trigonal Al₂Ga₃BAs₆ in P3m1, No. 156, Ge_Al (site 1 of 2), 1 in every 6 substituted by PBEsol+D3 (remark: doubtful) → total spin magnetic moment of the cell 0.314 Bohr magnetons, largest atomic spin magnetic moment 0.050 Bohr magnetons